Formula, Case, Method, Result
intermediate minimum on the potential energy surface for the gas-phase ligand exchange WO(CH3)Cl3 + Al(CH3)3 → WO(CH3)2Cl2 + Al(CH3)2Cl, "spin singlet, original and newly formed bonds coexisting", ωB97X-D3(BJ), tungsten–chlorine distance for the bond that the reaction cleaves 2.57 Å; MBO of the W–Cl bond that breaks in the reaction 0.50; aluminum–carbon distance for the bond that the reaction cleaves 2.08 Å; MBO of the Al–C bond that breaks in the reaction 0.60; r_W–C (bond formed during the reaction) 2.49 Å; W–C Mayer BO (bond made in the reaction) 0.51
transition structure for the gas-phase addition of WCl5 to the OSiH2OSiH2OSiH2OSiH2 ring to form W(OSiH2OSiH2OSiH2OSiH2Cl)Cl4, doublet path; second reactant: a molecular model of a siloxane ring of four Si; surface modeled: silica, ωB97X-V, breaking W–Cl bond length 2.50 Å; bond order (Mayer) of the W–Cl bond undergoing cleavage 0.53; breaking Si–O bond length 2.00 Å; bond order (Mayer) of the Si–O bond undergoing cleavage 0.50; r_W–O (forming bond) 1.99 Å; forming-bond W-O Mayer BO 0.67